DFT results

crystal; space group; method; result
Sr2MnIrO6; I4/m; r²SCAN+U; N(EF) 0.42 per eV per atom
Rb2PbHgCl6; R-3; r²SCAN+rVV10; theoretical smallest direct gap including spin–orbit coupling (SOC) 2.60 eV